formula; system; method; remark; result
Ga in place of one Mo atom 1.2 Å below the Si-terminated hexagonal MoSi2(10-11) surface; Ga relaxes off the site; r²SCAN+rVV10 on rescaled rev-vdW-DF2 geometries; the same calculation in rev-vdW-DF2 missed its lab check on pure metals; "E_subst for Ga replacing Mo, with μ(Ga) = E(GaH3, gas) − (3/2)E(H2, gas) and μ(Mo) = E(solid Mo) per atom 0.24 eV; energy change on moving the impurity to this site from an equivalent site 4.6 Å below the surface -2.39 eV"
Br_Co defect 3.8 Å beneath the Co/Si-terminated (110) surface of CoSi2; -; BEEF-vdW on rescaled rev-vdW-DF2 geometries; the same calculation in rev-vdW-DF2 missed its lab check on pure metals; E_sub (Br from HBr(g) − ½ H2(g), Co to FM bulk Co) 4.39 eV
Al in place of one Si atom 1.9 Å below the Si-terminated NbSi2(10-12) surface; -; rev-vdW-DF2; this method missed its lab check on pure metals; "substitutional energy of Al at the Si site (μ_Al and μ_Si from the pure solids) 0.57 eV; energy change on moving the impurity to this site from an equivalent site 4.1 Å below the surface 0.22 eV"
Ru in place of one Ni atom 1.7 Å below the Ni/Si-terminated NiSi(111) surface; axes b < a < c; r²SCAN+rVV10 on rescaled rev-vdW-DF2 geometries; the same calculation in rev-vdW-DF2 missed its lab check on pure metals; "reaction energy for substituting Ru for Ni, consuming solid Ru and forming ferromagnetic solid Ni -0.21 eV; energy change on moving the impurity to this site from an equivalent site 4.0 Å below the surface -0.26 eV"
Cu-doped Ru(10-10) (one substitutional dopant, site 0.7 Å below the surface); -; BEEF-vdW on rescaled rev-vdW-DF2 geometries; the same calculation in rev-vdW-DF2 missed its lab check on pure metals; "substitutional energy of Cu at the Ru site (μ_Cu and μ_Ru from the pure solids) 0.20 eV; energy change on moving the impurity to this site from an equivalent site 4.6 Å below the surface -0.62 eV"
N-doped Mo(110) (one substitutional dopant, site 4.4 Å below the surface); N relaxes off the site; r²SCAN+rVV10 on rescaled rev-vdW-DF2 geometries; the same calculation in rev-vdW-DF2 missed its lab check on pure metals; E_subst for N replacing Mo, with μ(N) = E(NH3, gas) − (3/2)E(H2, gas) and μ(Mo) = E(solid Mo) per atom 2.60 eV
Ag_Ta in TaSi2(10-12) (Si-terminated, site depth 4.2 Å); -; r²SCAN+rVV10 on rescaled rev-vdW-DF2 geometries; the same calculation in rev-vdW-DF2 missed its lab check on pure metals; substitutional energy of Ag at the Ta site (μ_Ag and μ_Ta from the pure solids) 4.07 eV
substitutional Si atom in the top layer of Rh(111); -; BEEF-vdW on rescaled rev-vdW-DF2 geometries; the same calculation in rev-vdW-DF2 missed its lab check on pure metals; "substitutional energy of Si at the Rh site (μ_Si and μ_Rh from the pure solids) -1.71 eV; energy change on moving the impurity to this site from an equivalent site 4.3 Å below the surface -0.55 eV"
one Hf-for-Si substitution 4.4 Å deep in C54-type TiSi2(111) with Si termination; axes a < b < c; RPBE on rescaled rev-vdW-DF2 geometries; "the same calculation in rev-vdW-DF2 missed its lab check on pure metals; the clean surface is partly reconstructed"; substitutional energy of Hf at the Si site (μ_Hf and μ_Si from the pure solids) 1.22 eV